Calculated properties

| Crystal | System | Functional | Remark | Result |
|---|---|---|---|---|
| amorphous In-Ga-O with In:Ga = 1:5 | O atom (of those within 4 Å) whose 1s level changes most at an O vacancy (charge +2) | r²SCAN ΔSCF | not checked against measurements; a learned potential made the glass; some sites aren't minima in HSE06; most sites include a lasting rearrangement of the glass | 1σ scatter in ΔE_B(O 1s) over 38 sites 0.63 eV |
| amorphous In-Ga-O with In:Ga = 3:1 | O atom (of those within 4 Å) whose 1s level changes most at an O vacancy holding one H (charge -1; with two electrons trapped on metals) | r²SCAN ΔSCF | not checked against measurements; a learned potential made the glass; most sites may ionize in a larger cell; some sites aren't minima in HSE06; some sites include a lasting rearrangement of the glass; most sites are probably less stable than at charge +1 | 1σ scatter in ΔE_B(O 1s) over 18 sites 0.42 eV |
| amorphous In-Zn-O with In:Zn = 1:2 | hydroxyl's O at interstitial H (charge +1) | LAK ΔSCF on r²SCAN geometries | a learned potential made the glass; some sites aren't minima in HSE06; some sites include a lasting rearrangement of the glass | 1σ scatter in ΔE_B(O 1s) over 27 sites 0.42 eV |
| amorphous In-Ga-Zn-O (In:Ga:Zn = 3:2:1) | hydroxyl's O at interstitial H (charge -1; with two electrons trapped on metals) | LAK ΔSCF on r²SCAN geometries | a learned potential made the glass; most sites may ionize in a larger cell; some sites aren't minima in HSE06; some sites include a lasting rearrangement of the glass; most sites are probably less stable than at charge +1 | 1σ scatter in ΔE_B(O 1s) over 32 sites 0.51 eV |